Calculated properties

1. CaFe3O5 [Cmcm]: r²SCAN+U net magnetic moment μ 0.00 μB per atom
2. BaCoGa [P21/m]: r²SCAN+rVV10 net magnetic moment μ 0.40 μB per atom
3. Cr₃(PO₄)₂ [P2₁/c]: r²SCAN+U net magnetic moment μ 0.00 μB per atom
4. TiVO₄ [C2/m]: r²SCAN+U net magnetic moment μ 0.17 μB per atom